Simulation summary

crystal; space group; system; method; remark; result
Mg2La3Ga9; #12; -; r2SCAN+SOC; -; density of states within about 0.4 eV of the Fermi energy 0.339 states/eV per atom
Hf2TiV2Se10; #164; neutral vanadium antisite on the hafnium site, 45-atom cell; HSE06+D3(BJ); -; "total spin magnetic moment of the cell 7.589 Bohr magnetons; maximum atom-resolved spin moment 1.809 Bohr magnetons"
LaPdSb2; #129; (100) face, 9.0 Å film; HISS+SOC; doubtful: it includes the strain energy of another functional's geometry; surface energy σ 0.9 J m⁻²
Ta2Nb4C3N3; P-3m1; neutral Nb vacancy (site 1 of 2), 48-atom cell; SG4; -; density of states within about 0.4 eV of the Fermi energy 0.309 states/eV per atom
Ga6SbAs5; #157; -; DFT (LDA); doubtful: it includes the strain energy of another functional's geometry; heat of formation -0.3 eV atom⁻¹
Ti3Ta2Ru4Co; #99; (110) face, 6.4 Å film; DFT-HSE06; doubtful: it includes the strain energy of another functional's geometry; surface energy σ 2.5 J m⁻²
CaMgY2; #99; Cd_Ca, 1 in 8; r2SCAN+SOC; doubtful: it includes the strain energy of another functional's geometry; energy of substitution -0.4 eV
CdAs2; #98; vanadium at the cadmium position, 1 in 16; DFT-r2SCAN; -; "total spin magnetic moment of the cell 2.99 Bohr magnetons; maximum atom-resolved spin moment 2.612 Bohr magnetons"